| Crystal | Space group | Case | Method | Mean separation ⟨d⟩ between tungsten and its 8 closest neighbors [Å] |
|---|---|---|---|---|
| Ta2Mo3W3 | Pmmn | periodic 2/2 multilayer | r²SCAN | 2.764 |